Computed values

[r2SCAN] TbAg2In in Fm-3m, (100) surface, ending in TbIn over 2 Ag: workfunction = 3.62 eV
[r2SCAN] Zr2CuSb3 in P-4m2, (100) surface, ZrCuSb-terminated, with ZrSb2 beneath: workfunction = 4.21 eV
[r2SCAN] GeV4Se8 in I-4m2, (001) surface, terminated by 4 Se, with 2 V beneath: workfunction = 5.20 eV
[r2SCAN] Cu2HgSnSeS3 in Cm, (110) surface, Hg-terminated, with Se beneath: workfunction = 5.46 eV